Simulation summary

CoI2, sheet, on the lattice of CdI2
functional: DFT-LDA
remark: doubtful
workfunction: 5.19 eV

GeBiSbTe4, 2D form, under an in-plane biaxial strain of +3.6%
functional: DFT-LDA
remark: doubtful
workfunction: 5.50 eV